DFT results

Q: What does r²SCAN give for the titanium nitride (311) surface (No. 225) (15.3 Å slab, with a stepped cut in a cell of 5.18 × 5.98 Å at 107°, for the Ti atom 0.66 Å below the outermost atom) (remark: r2SCAN probably overstates the clean faces' magnetism)?
A: The Bader charge (lower of 2 distinct values) is 1.64 e, the QTAIM charge (higher of the 2 different values it takes) is 1.68 e, the nearest-neighbor Ti–N distance (smaller of 2 distinct values) is 1.915 angstrom and the d_min(Ti–N), higher of 2 distinct values is 1.925 angstrom.

Q: What does RPBE//rev-vdW-DF2 give for cyclo[CH2CH2CH2CH2CH2CH2CH2CH] adsorbed on Si-terminated PtSi(011) (axes b < a < c) (remark: the same calculation in rev-vdW-DF2 missed its lab check)?
A: The formation energy with CH4(g) and H2(g) as reference states is 6.84 eV.

Q: What does one-shot HSE06 on r²SCAN+rVV10 orbitals and geometries give for a free-standing (100) film of 6 cation layers cut from polar orthorhombic (Pca21) Hf0.5Zr0.5O2 (polar axis c, Hf and Zr in alternate planes, 1×2 cell, bare, doped with 2 La for Hf and 1 O vacancy per 51 Å² cell, dopants in the outermost cation layer at the face with the lower vacuum level before doping) (remark: not checked against measurements; the doped film is only metastable)?
A: The solution energy E_sol of La from hexagonal La2O3, with release of monoclinic HfO2 is -0.436 eV per La.

Task: estimate the RPBE//r²SCAN+rVV10 result for the reaction H2Se(g) → SeH* + H* (dissociative adsorption) at the two atoms of one dimer (bare Ge and bare Ge) on hydrogen-passivated (2×1) reconstruction of the germanium (001) surface, outside the reaction site (lateral cell area of 2.56 nm²) (remark: not checked against measurements).
Answer: pre-reaction adsorption energy, negative when bound -0.28 eV and reaction energy from separated reactants to product -1.36 eV